r2SCAN run on CuAl2 (I4/mcm), free-standing 2.83 nm thick (110) film, 27 atomic layers, both faces Al-terminated and cut 0.77 Å above the next Cu layer, 300 K, current along [001], by projection on atomic spheres finished: share of the ballistic conductance carried by surface states (over 75% of their weight within 5 Å of the surface) = 4 %
r2SCAN run on cobalt disilicide (CoSi2) (No. 225), unsupported (111) film with a thickness of 3.07 nm, made, 30 atomic layers, both faces Si-terminated and cut 0.77 Å above the next Co layer, with 8.2 N atoms/nm² adsorbed in an ordered layer on the top face, 300 K, current along [10-1], by projection on atomic spheres (remark: the adsorbed layer is unstable against desorbing as molecules) finished: share of the ballistic conductance carried by surface states (over 75% of their weight within 5 Å of the surface) = 4 %
r2SCAN run on copper (Cu) (No. 225), unsupported (100) film with a thickness of 3.04 nm, made, 17 atomic layers, 300 K, current along [011], by projection on atomic spheres finished: share of the ballistic conductance carried by surface states (over 75% of their weight within 5 Å of the surface) = 3 %